Compound & Space group & System & Method & Work function [eV] \\
\hline
LaMn2Si2 & I4/mmm & (101) surface, 3.7 Å film & DFT (PBE) & 4.5 \\